Simulation summary

1. interstitial H2O (molecular or as 2 OH) in a-In-Ga-Zn-O with In:Ga:Zn = 1:3:6, at a site beside a void where it rests at charge 0 as two hydroxyls, with O bonded to Ga at 1.93 Å, Zn at 2.18 Å, In at 2.28 Å, and O bonded to Zn at 2.00 Å, Zn at 2.08 Å, Ga at 2.12 Å: HISS (remark: a learned potential made the glass; not checked against measurements, and a related check on crystals missed; one site in one model) relative energy of the two-OH form (intact molecule taken as zero) -0.56 eV